First-principles data

## amorphous In-Ga oxide (In:Ga = 3:1), O atom (neighbours In at 2.17 Å (which has 5 O), In at 2.19 Å (5 O), In at 2.26 Å (4 O), In at 2.32 Å (5 O); 2.41 Å from the defect) at an O vacancy (charge 0; the missing O was bonded to 3 In; nearest metals In at 1.6 Å, In at 1.8 Å, In at 2.3 Å, Ga at 3.6 Å and In at 3.8 Å)
r2SCAN ΔSCF results
remark: not checked against measurements; a learned potential made the glass
O 1s BE shift vs. mean O BE of the defect-free film: 0.18 eV

## orthorhombic Hf₀.₅Zr₀.₅O₂ slab between the (111) surfaces of two TiN electrodes, with a further 5.6 O atoms per square nanometre, added O atom (bonded to 2 Ti at 2.01 to 2.20 Å and 2 Zr at 2.18 to 2.28 Å; 1.5 Å into the orthorhombic Hf0.5Zr0.5O2 from the electrode's outer plane that the polarization points away from) at interstitial O (1.5 Å into the orthorhombic Hf0.5Zr0.5O2 from the electrode's outer plane that the polarization points away from) in a stack
r2SCAN ΔSCF results
remark: atoms' shifts narrowly missed their lab check; one small model of the interface; the oxide has a head-to-head domain wall; includes a wider rearrangement of the stack; atoms move off their sites; the shift's zero is unsure by a few tenths of an eV
O 1s CLS referenced to the mean line 3 to 5.5 Å from the electrode in the orthorhombic Hf₀.₅Zr₀.₅O₂ without the defect: -1.26 eV

## HfSiO4 [I41/amd], F on O's site next to La on Hf's site, charge 0, atom: O with 1 Si at 1.60 Å, 1 Hf at 2.15 Å and 1 La at 2.30 Å, 2.3 Å from the defect
HSE06 ΔSCF on r2SCAN geometries results
remark: such values missed their lab check
ΔBE(O 1s) vs. defect-free bulk: -0.43 eV

## amorphous Ga₂O₃ (a-Ga₂O₃), O atom (of a hydroxyl; neighbours Ga at 1.88 Å (which has 4 O), Ga at 1.93 Å (5 O); H at 0.979 Å; 0.98 Å from the defect) at an O vacancy holding two H (charge +2; as one H on metal and a hydroxyl; the missing O was bonded to 3 Ga; nearest metals Ga at 1.9 Å, Ga at 2.3 Å, Ga at 2.5 Å, Ga at 2.7 Å and Ga at 2.9 Å)
r2SCAN ΔSCF results
remark: a learned potential made the glass; without the cell's charged background, about 0.2 eV higher per unit of positive charge
O 1s BE shift vs. mean O BE of the defect-free film: 1.87 eV

## a-InGaZnO (In:Ga:Zn = 1:2:1), O atom (neighbours Ga at 1.85 Å (which has 5 O), Ga at 1.87 Å (5 O), In at 2.11 Å (6 O)), defect-free, quenched sample 7
HSE06 ΔSCF on r2SCAN geometries results
remark: not checked against measurements; a learned potential made the glass
O 1s BE shift vs. mean O BE of the defect-free film: -0.59 eV

## a-HfO₂ on monolayer WS₂, O atom (bonded to 3 Hf at 2.00 to 2.30 Å; 3.5 Å from the defect's centre; 6.7 Å into the amorphous HfO2 from the interface) at an O vacancy (charge +2; 6.2 Å into the amorphous HfO2 from the interface) in a stack
HSE06 ΔSCF on HSE06+D3(BJ) geometries results
remark: atoms' shifts narrowly missed their lab check; one small model of the interface; includes a wider rearrangement of the stack
oxygen 1s binding energy minus its average over the interior of the amorphous HfO₂ lacking the defect: 0.42 eV

## amorphous In-Zn oxide (In:Zn = 1:2), O atom (of a hydroxyl; neighbours In at 2.12 Å (which has 6 O), In at 2.14 Å (6 O); H at 0.978 Å; 0.98 Å from the defect) at interstitial H (charge +1; as a hydroxyl; nearest metals Zn at 2.3 Å, In at 2.5 Å, In at 2.6 Å, In at 2.8 Å and In at 2.9 Å)
HSE06 ΔSCF on r2SCAN geometries results
remark: a learned potential made the glass; without the cell's charged background, about 0.2 eV higher per unit of positive charge
O 1s BE shift vs. mean O BE of the defect-free film: 0.94 eV

## gallium zinc oxide (amorphous, 1 Ga per 1 Zn), O atom (neighbours Ga at 1.83 Å (which has 4 O), Ga at 1.90 Å (4 O), Zn at 1.98 Å (4 O); 3.75 Å from the defect) at an O vacancy (charge 0; the missing O was bonded to 2 Ga and 2 Zn; nearest metals Ga at 1.2 Å, Ga at 1.6 Å, Zn at 2.4 Å, Zn at 2.4 Å and Zn at 3.4 Å)
LAK ΔSCF on r2SCAN geometries results
remark: not checked against measurements; a learned potential made the glass
O 1s BE shift vs. mean O BE of the defect-free film: -0.28 eV

## gaseous ozone (O3), O atom (bonded to O; one of 2 alike), isolated molecule
CCSD(T) with a fixed core hole on r2SCAN+rVV10 geometries results
remark: less sure, as its T1 diagnostic is high
O 1s core-level shift with respect to O bound to 2 H atoms in gaseous H₂O: 1.82 eV

## magnesium monoxide [Fm3̄m, no. 225], Ag-on-Mg substitution, charge -1, atom: O with 5 Mg at 1.95 to 2.10 Å and 1 Ag at 2.31 Å, 2.3 Å from the defect
HSE06 ΔSCF on r2SCAN geometries results
remark: such values missed their lab check
ΔBE(O 1s) vs. defect-free bulk: -0.93 eV

## SiO2 on Si(001) (model 2), O atom (bonded to 2 Si at 1.62 to 1.64 Å with an angle of 133°; 2.6 Å from the defect's centre; 1.5 Å into the amorphous SiO2 from the interface) at interstitial H (charge 0; spin moment 1 μB; 0.1 Å into the Si from the interface) in a stack
HSE06 ΔSCF results
remark: atoms' shifts narrowly missed their lab check; one small model of the interface; the mean of any spin-split line
oxygen 1s binding energy minus its average over the interior of the amorphous SiO₂ lacking the defect: -0.58 eV

## HfO₂ on InGaZn₄O₇ (both amorphous), O atom (bonded to 1 Ga at 1.80 Å and 2 Zn at 1.91 to 2.00 Å; 0.8 Å from the defect's centre; 2.6 Å into the amorphous InGaZn4O7 from the interface) at an O vacancy (charge +2; 2.0 Å into the amorphous InGaZn4O7 from the interface) in a stack
HSE06 ΔSCF results
remark: atoms' shifts narrowly missed their lab check; one small model of the interface; includes a wider rearrangement of the stack; atoms move off their sites
oxygen 1s binding energy minus its average over the interior of the amorphous InGaZn₄O₇ lacking the defect: 0.71 eV

## amorphous Ga-Zn oxide (Ga:Zn = 2:1), O atom (neighbours Ga at 1.84 Å (which has 4 O), Ga at 1.88 Å (3 O), Zn at 1.94 Å (4 O); 2.94 Å from the defect) at an O vacancy (charge 0; the missing O was bonded to 3 Ga; nearest metals Ga at 1.4 Å, Ga at 1.9 Å, Ga at 2.7 Å, Zn at 3.2 Å and Ga at 3.5 Å)
LAK ΔSCF on r2SCAN geometries results
remark: not checked against measurements; a learned potential made the glass
O 1s BE shift vs. mean O BE of the defect-free film: -0.77 eV

## amorphous InGaZnO₄ (a-InGaZnO₄), hydroxyl's O at interstitial H (charge +1)
HSE06 ΔSCF on r2SCAN geometries results
remark: a learned potential made the glass; without the cell's charged background, about 0.2 eV higher per unit of positive charge; some sites aren't minima in HSE06; some sites include a lasting rearrangement of the glass
average O 1s binding energy of the 7 sites bonded to 2 In and 1 Ga minus the average for O in the defect-free film: 1.65 eV
average O 1s binding energy of the 9 sites bonded to 1 In and 1 Ga minus the average for O in the defect-free film: 1.18 eV

## adsorbate-free Pd (111) facet, O atom (bonded to C, and to Pd of the surface; accepting an H bond from O) of intact adsorbed hexafluoroacetylacetone (enol), coverage 0.95 per nm²
RPBE ΔSCF on r2SCAN+rVV10 geometries results
remark: not checked against measurements
core-level O 1s binding-energy shift (relative to O bonded to C in gaseous Hhfac, after adding the adsorbate-free surface's work function): -3.36 eV

## HfO₂ on InGaZnO₄ (both amorphous), O atom (bonded to 3 Hf at 2.02 to 2.15 Å; 0.5 Å from the defect's centre; 2.3 Å into the amorphous HfO2 from the interface) at an O vacancy (charge +2; 1.9 Å into the amorphous HfO2 from the interface) in a stack
r2SCAN ΔSCF on HSE06 geometries results
remark: atoms' shifts narrowly missed their lab check; one small model of the interface; includes a wider rearrangement of the stack; atoms move off their sites; the defect has rebonded away from its first site
E_B(O 1s, with defect) − E_B(O 1s, same atom without defect): 1.09 eV

## pristine GaN (101̄0) facet, O atom (bonded to O, and to Ga of the surface) of intact adsorbed O2, coverage 1.01 per nm²
r2SCAN ΔSCF on r2SCAN+rVV10 geometries results
remark: not checked against measurements; less sure, as electrons probably drifted into a level that the hole pulls down
O 1s core-level shift with respect to O bound to 2 H atoms in gaseous H₂O: -3.99 eV
final-state effect on the O 1s core-electron binding energy shift from O bonded to 2 H in gaseous H₂O: -4.23 eV

## fluorinated monoclinic HfO2(001), with 7.6 bridging F per nm², O atom (bonded to C, and to Hf of the surface; accepting an H bond from O) of intact adsorbed hexafluoroacetylacetone (enol), coverage 0.95 per nm²
r2SCAN ΔSCF on r2SCAN+rVV10 geometries results
remark: not checked against measurements; one of several forms of this termination; the surface is metastable, as it has a lower form; at best metastable, as a reacted form is lower
O 1s chemical shift relative to O bonded to C in gas-phase Hhfac: -1.60 eV
initial-state part of the O 1s shift (relative to O bonded to C in gaseous Hhfac): -0.45 eV
final-state part of the O 1s core-level shift relative to O bonded to C in gas-phase Hhfac: -1.15 eV

## indium gallium oxide (amorphous, 2 In per 1 Ga), O atom (neighbours Ga at 1.86 Å (which has 3 O), In at 2.06 Å (5 O), In at 2.11 Å (5 O); 2.39 Å from the defect) at an O vacancy (charge 0; the missing O was bonded to 2 In and 1 Ga; nearest metals Ga at 1.6 Å, In at 1.9 Å, In at 2.6 Å, Ga at 3.1 Å and In at 3.6 Å)
r2SCAN ΔSCF results
remark: not checked against measurements; a learned potential made the glass
O 1s BE shift vs. mean O BE of the defect-free film: -0.26 eV

## amorphous SiO2 between Ru(0001) electrodes with 1.1 more O per nm², O atom (bonded to 1 Si at 1.61 Å and 1 Ru at 2.04 Å with an angle of 146°; 2.1 Å from the defect's centre; 2.0 Å into the amorphous SiO2 from the electrode's outer plane) at an O vacancy (3.8 Å into the amorphous SiO2 from the electrode's outer plane) in a stack
LAK ΔSCF on r2SCAN geometries results
remark: atoms' shifts narrowly missed their lab check; one small model of the interface
E_B(O 1s, with defect) − E_B(O 1s, same atom without defect): -0.67 eV

## amorphous In-Ga-Zn oxide (In:Ga:Zn = 1:4:1), O atom (neighbours Ga at 1.79 Å (which has 3 O), Zn at 1.92 Å (4 O), In at 2.22 Å (6 O); 2.28 Å from the defect) at an O vacancy holding one H (charge +1; as H on metal; the missing O was bonded to 1 In, 1 Ga and 1 Zn; nearest metals Ga at 1.9 Å, In at 2.1 Å, Zn at 2.2 Å, Ga at 3.5 Å and Zn at 3.6 Å)
HSE06 ΔSCF on r2SCAN geometries results
remark: not checked against measurements; a learned potential made the glass; without the cell's charged background, about 0.2 eV higher per unit of positive charge
O 1s BE shift vs. mean O BE of the defect-free film: -0.54 eV

## monoclinic HfO₂(010) film contacted on both sides by W(110), O atom (bonded to 1 Si at 1.86 Å and 3 W at 2.09 to 2.31 Å; bonded to the added Si; 1.4 Å outside the electrode's outer plane) at Si on Hf's site (2.8 Å into the monoclinic HfO2(010) from the electrode's outer plane) in a stack
PBEsol ΔSCF on r2SCAN geometries results
remark: atoms' shifts narrowly missed their lab check; one small model of the interface; includes a wider rearrangement of the stack; atoms move off their sites
E_B(O 1s, with defect) − E_B(O 1s, same atom without defect): 0.47 eV
O 1s core-level shift in the initial-state approximation, with respect to the same atom in the absence of the defect: 0.94 eV
final-state (screening) contribution to the O 1s binding energy shift relative to the same atom in the defect-free structure: -0.47 eV

## SiO₂ on InGaZnO₄ (both amorphous), O atom (bonded to 2 Ga at 1.83 Å with an angle of 139°; 2.9 Å from the defect's centre; 3.0 Å into the amorphous InGaZnO4 from the interface) at an O vacancy with 2 N in place of 2 O beside it (charge 0; 1.0 Å into the amorphous InGaZnO4 from the interface) in a stack
HSE06 ΔSCF results
remark: atoms' shifts narrowly missed their lab check; one small model of the interface; includes a wider rearrangement of the stack
oxygen 1s binding energy minus its average over the interior of the amorphous InGaZnO₄ lacking the defect: -0.28 eV

## Al₂O₃ on SiO₂ (both amorphous), O atom (bonded to 3 Al at 1.78 to 1.84 Å; 2.5 Å from the defect's centre; 5.3 Å into the amorphous Al2O3 from the interface) at an O vacancy (charge 0; 5.2 Å into the amorphous Al2O3 from the interface) in a stack
PBEsol ΔSCF on HSE06 geometries results
remark: atoms' shifts narrowly missed their lab check; one small model of the interface
oxygen 1s binding energy minus its average over the interior of the amorphous Al₂O₃ lacking the defect: -0.14 eV
initial-state term of the O 1s XPS chemical shift, measured from the mean peak position within the amorphous Al₂O₃ layer of the model without the defect: 0.16 eV
core-hole screening part of the oxygen 1s XPS peak shift from the mean position inside the defect-free amorphous Al₂O₃ layer: -0.30 eV